formula, space group, case, theory, 50% thermal conductivity accumulation frequency [cm⁻¹], 90% thermal conductivity accumulation frequency [cm⁻¹]
K2 O6 Si2 Zn1, C222₁, absolute temperature 300 K, r2SCAN, 65, 432